First-principles data

formula & system & theory & remark & stable charge q for E$_F$ at the VBM of monoclinic HfO$_2$ [e] & stable charge state for a Fermi level at the conduction band bottom of monoclinic HfO$_2$ [e] \\
\hline
V_O near the interface of m-HfO$_2$ (001) over amorphous SiO$_2$ & 2.5 Å into the monoclinic HfO2 from interface 1 & DFT (r2SCAN) & one site in one model; shallow levels aren't counted & 2 & -1 \\